Calculated properties

With PBEsol, we obtain for tellurium at the selenium position in Pd$_{2}$Se$_{3}$ [#167] (1/24 substitution) an electronic DOS in a window of about ±0.4 eV centered on the Fermi energy of 0.522 states/eV per atom.
With HSE06, we obtain for the (100) facet of ZnAcPO [#129] (film thickness 6.1 Å) an E$_{vac}$ − E$_{VBM}$ of 4.06 eV.
Calculations on the (110) facet of PdMoHf$_{2}$ [#123] (film thickness 9.3 Å) with vdW-DF-cx yield a calculated band gap of 0.00 eV.
With BEEF-vdW, we obtain for calcium at the platinum position in In$_{2}$Pt$_{3}$ [#194] (1/24 substitution) an electronic DOS in a window of about ±0.4 eV centered on the Fermi energy of 0.273 states/eV per atom.
With r²SCAN+SOC, we obtain for a neutral selenium vacancy in PtLa$_{2}$Se [#194] (supercell size: 32 atoms, reference: pure elements) a defect formation energy of 4.60 eV.
Calculations on a neutral palladium antisite on the calcium site in Pd$_{2}$CaGeSi [#129] (supercell size: 30 atoms, reference: pure elements) with r2SCAN yield a defect formation energy of 2.51 eV.
Calculations on the (110) facet of WTl$_{2}$Cl$_{4}$Br$_{2}$ [#12] (film thickness 11.4 Å) with HSEsol (remark: doubtful) yield a calculated smallest valence-to-conduction band gap at the same k-point of 0.564 eV.
With PBEsol, we obtain for ZnRb$_{4}$P$_{2}$ [#166] a Debye temperature Θ$_{D}$ from the average sound velocity of 159.6 K.
With r²SCAN+rVV10, we obtain for mercury at the antimony position in SbAsS$_{3}$ [#62] (1/8 substitution) (remark: doubtful: the cells may differ in a second way, such as a distortion that only some of them made, so their differences needn't come from the stated change) a ΔE$_{sub}$ of 1.15 eV.
Calculations on ZnCu$_{2}$IrSc$_{4}$ [#166] with r²SCAN+D3(BJ)-ATM yield an average volume per atom of 17.0 Å³/atom.
With optB88-vdW, we obtain for Mo$_{3}$B$_{2}$ [#127] an electronic DOS in a window of about ±0.4 eV centered on the Fermi energy of 0.529 states/eV per atom.
Calculations on indium at the zinc position in ZnCd$_{3}$S$_{3}$Se [#8] (1/4 substitution) with PBEsol yield a ΔE$_{sub}$ of 1.04 eV.